DFT-PBEsol predicts that Ba₂O₆SnTi in P4/mmm, #123 (-0.75% (110) biaxial strain) has a lattice strain perpendicular to the (110) planes of 0.460 %. SevenNet-l3i5 (machine-learned potential) predicts that Ba₂O₆SnTa in P4/mmm, #123 (+1.2% (001) biaxial strain) has a strain-induced change in total energy of 3.648 meV atom⁻¹ and a mean in-plane normal stress in the tension-positive convention of 3.221 GPa. DFT-PBEsol gives Al₂Ga₂O₈Si in Cm, #8 (+1.5% (001) biaxial strain) an electron band mass of 0.35 mₑ. DFT-PBEsol gives Ba₂NbO₆Sc in P4/mmm, #123 a density ρ of 6.123 g/cm3, a mean NN distance of 2.162 angstrom, a length of lattice vector a of 4.089 angstrom, a length of lattice vector c of 8.249 angstrom and a Ba-site bond length averaged over the 12 nearest neighbours of 2.906 angstrom. DFT-PBE predicts that Al₂As₂GaP in P3m1, #156 (-0.75% axial strain in the [0001] direction) (remark: without LO-TO splitting) has a highest Γ-point phonon frequency of 398 cm^-1. DFT (r2SCAN) predicts that Al₂LiRh in Fm-3m, #225 has a K_0 of 130 GPa. SevenNet-l3i5 (machine-learned potential) predicts that HgZnS2 in P3m1 (+3% uniaxial strain along [11-20]) has a cell volume per atom of 23.7 A^3/atom. GFN1-xTB (tight binding) predicts that N₈Si₅Zr in Pm, #6 (-1.6% (100) biaxial strain) has a cell volume per atom of 11.8 A^3/atom. DFT-PBE predicts that a sheet of Ge4Te3S (+1.6% biaxial strain in its plane) has a strain-induced change in total energy of 2.930 meV atom⁻¹ and an average in-plane stress (tensile positive) of 0.711 N/m. DFT (LDA) predicts that GaInO₃ in R32, #155 (+2% (0001) biaxial strain) has a theoretical direct band gap of 1.574 eV. Measurements on unstrained GaInO3 (β-Ga2O3 type, C2/m) find a band gap of 3.3 eV (approximate). DFT (r2SCAN) predicts that Ta2PbSiGe4 in P-42m (+1% biaxial strain in the (001) plane) has a DOS within ~0.2 eV of E_F of 0.637 states/eV per atom. PBE+D3(BJ) gives ordered Ge₀.₅Sn₀.₅O in P2₁/m, #11 (under an applied pressure of 9 GPa) a density ρ of 6.758 g/cm3, a mean NN distance of 2.020 angstrom and a Ge-site bond length averaged over the 4 nearest neighbours of 2.035 angstrom. DFT-PBEsol gives double perovskite cesium sodium yttrium chloride (fixed Cs₂NaLaCl₆ cell) (remark: doubtful) a m_h* (harmonic average over directions) of 1.978 mₑ. DFT-PBEsol predicts that C₂GeTi₃ in P6₃/mmc, #194 (-1.6% (0001) biaxial strain) (remark: doubtful: the average over energy may be far from the value at the Fermi level itself, and can even change the other way) has a DOS within ~0.4 eV of E_F of 0.312 states/eV per atom. MACE-MPA-0 (machine-learned potential) predicts that BaC₂O₆Zn in R-3m, #166 (remark: without LO-TO splitting) has a highest Γ-point phonon frequency of 1363 cm^-1. PET-OMAD-S (machine-learned potential) gives Hf₂MoSi₄Ti in Pmmm, #47 a softest optical mode frequency at q = 0 (negative if unstable) of -75.62 cm^-1. MACE-MPA-0 (machine-learned potential) predicts that Si₂TaTi in Cmmm, #65 has a formation enthalpy of -0.38 eV per atom. vdW-DF-cx predicts that LaBiAl2O6 in P42/mcm has a cell volume per atom of 10.9 A^3/atom. MACE-MPA-0 (machine-learned potential) predicts that ordered Sn₀.₂₅Si₀.₂₅Ge₀.₅ in P6₃mc, #186 (+0.8% (0001) biaxial strain) has a cell volume per atom of 25.9 A^3/atom. DFT-PBEsol gives Zn4Bi2S in P4/mmm a DOS within ~0.2 eV of E_F of 0.397 states/eV per atom. CHGNet 0.3.0 (machine-learned potential) gives Heusler TiFe2Sn in Fm-3m (+1% biaxial strain in the (001) plane) a strain-induced change in total energy of 0.590 meV atom⁻¹ and a mean in-plane normal stress in the tension-positive convention of 0.780 GPa. PET-OMat-S (machine-learned potential) predicts that Fe2CoMn2 in I4mm has a Hill shear modulus of 86.41 GPa, an aggregate Young's modulus Y (VRH) of 218.5 GPa, a C11 of 227.2 GPa, a C12 of 122.0 GPa, a C13 of 117.8 GPa and a C33 of 221.8 GPa. revPBE predicts that BaO₆Ru₂Sr in Amm2, #38 has a theoretical band-gap energy of 0.00 eV. DFT (LDA) predicts that Au₂Ca₃HgSr₃Zn in Amm2, #38 (+1.2% (001) biaxial strain) (remark: doubtful) has a DOS within ~0.2 eV of E_F of 0.572 states/eV per atom.